Simulation summary

compound; symmetry; case; functional; remark; result
In₂AlN₃; No. 164; under 4 GPa pressure; PBE; doubtful; static dielectric constant ε0 33.8
GaVO₄ (gallium orthovanadate); No. 65; under 5 GPa pressure; PBE; -; directionally averaged hole effective mass (harmonic mean) 1.829 m0